ScPd3(110)/MgV2O6(001)
functional: r2SCAN+rVV10 with HSE06 band edges
remark: this method failed a lab check: a barrier's change between two metals on one substrate
electron barrier height: 0.55 eV
hole barrier height: 3.43 eV

CuPd(110) on LiYF4(112) (scheelite structure)
functional: r2SCAN+rVV10 with HSE06 band edges
electron barrier height: 4.44 eV